DFT results

compound & space group & method & electron effective mass [m0] \\
\hline
Pm$_{5}$Re$_{2}$O$_{12}$ & C2/m, #12 & DFT-r2SCAN & 8.30 \\
Rb$_{4}$NpPu$_{3}$O$_{12}$ & Immm, #71 & DFT-r2SCAN & 6.00 \\
Li$_{5}$ThP$_{3}$ & Cmcm, #63 & DFT-r2SCAN & 0.42 \\
Bi$_{2}$ZnCoO$_{6}$ & R3, #146 & r2SCAN+U & 1.30 \\
C10H12N4O5S & P1 & r2SCAN+rVV10 & 13.00 \\
nickel hexafluoroantimonate & P$\bar{1}$, #2 & r2SCAN+U+rVV10 & 0.74 \\
Ca5Cu6O12 & P2/c & DFT-r2SCAN & 1.50 \\
C$_{12}$H$_{12}$ClNO$_{5}$ & P2$_{1}$, #4 & r2SCAN+rVV10 & 5.30 \\
C$_{10}$H$_{14}$BrN$_{3}$O$_{2}$ & Cc, #9 & r2SCAN+rVV10 & 6.20 \\
C$_{11}$H$_{16}$O$_{3}$ & C222$_{1}$, #20 & r2SCAN+rVV10 & 14.00 \\
CaTa$_{2}$N$_{4}$ & Cmcm, #63 & DFT-r2SCAN & 0.61 \\
C$_{15}$H$_{15}$O$_{2}$RuS & P$\bar{1}$, #2 & r2SCAN+rVV10 & 20.00 \\